DFT results

According to HSE06, FrCrTe2 [R-3m, #166] has a calculated band gap E_g of 0.78 eV.